- Al<sub>2</sub>Si<sub>2</sub>SO<sub>5</sub> (Cm): DFT (PBEsol) (remark: doubtful) hole mass (harmonic mean over directions) 2.049 m_e
- Pb<sub>2</sub>SrS<sub>3</sub> (Immm): DFT (PBEsol) hole mass (harmonic mean over directions) 0.247 m_e, shear modulus (Hill average) 31.02 GPa, Young's modulus (Hill average) 78.96 GPa, Poisson's ratio (Hill average) 0.273, longitudinal speed of sound in a polycrystal 3.954 km/s
- Mg<sub>3</sub>CdO<sub>4</sub> (Cmmm): PBEsol+D3 (remark: doubtful) hole mass (harmonic mean over directions) 1.024 m_e
- CsRb2Br3 (P-3m1): r2SCAN meta-GGA hole mass (harmonic mean over directions) 1.575 m_e
- Ca2AgAlS4 (I-42m): r2SCAN meta-GGA hole mass (harmonic mean over directions) 1.846 m_e, highest zone-centre vibration of the computed cell 415.0 cm⁻¹
- BaSn<sub>2</sub>F<sub>6</sub> (Immm): OFR2 hole mass (harmonic mean over directions) 1.922 m_e
- Pb<sub>2</sub>Sn<sub>3</sub>HgSe<sub>6</sub> (Cm): vdW-DF-cx hole mass (harmonic mean over directions) 0.355 m_e
- AlGeO<sub>3</sub> (P-31m): DFT (PBEsol) hole mass (harmonic mean over directions) 0.644 m_e, shear modulus (Hill average) 70.96 GPa, Young's modulus (Hill average) 181.3 GPa, elastic constant C11 310.3 GPa, elastic constant C12 86.85 GPa
- Hg<sub>2</sub>Zn<sub>4</sub>S<sub>3</sub>Se<sub>3</sub> (P3m1): vdW-DF3-opt2 hole mass (harmonic mean over directions) 0.138 m_e
- Ba<sub>3</sub>SrTe<sub>2</sub>Br<sub>4</sub> (Pm): r2SCAN+D3(BJ) hole mass (harmonic mean over directions) 0.942 m_e, highest zone-centre vibration of the computed cell 139.8 cm⁻¹, energy of mixing from Sr2TeBr2 and Ba2TeBr2 in the R-3m structure 3.813 meV/atom
- CdZn<sub>3</sub>Se<sub>2</sub>STe (Cm): DFT-LDA hole mass (harmonic mean over directions) 0.200 m_e
- LiGaSTe (I212121): r2SCAN+D3(BJ)-ATM hole mass (harmonic mean over directions) 0.448 m_e
- RbMgBi (P4/nmm): r2SCAN meta-GGA (remark: doubtful) hole mass (harmonic mean over directions) 0.448 m_e
- Ba4N2FBr (R-3m): r2SCAN meta-GGA hole mass (harmonic mean over directions) 2.619 m_e
- Be<sub>4</sub>SeTe<sub>3</sub> (P-4m2): DFT (PBEsol) hole mass (harmonic mean over directions) 0.297 m_e, shear modulus (Hill average) 43.00 GPa, Young's modulus (Hill average) 105.4 GPa, elastic constant C11 128.8 GPa, elastic constant C12 21.11 GPa
- Al<sub>4</sub>TiGeO<sub>10</sub> (Amm2): DFT (PBEsol) hole mass (harmonic mean over directions) 1.274 m_e, shear modulus (Hill average) 99.38 GPa, Young's modulus (Hill average) 255.5 GPa, Poisson's ratio (Hill average) 0.285, longitudinal speed of sound in a polycrystal 9.088 km/s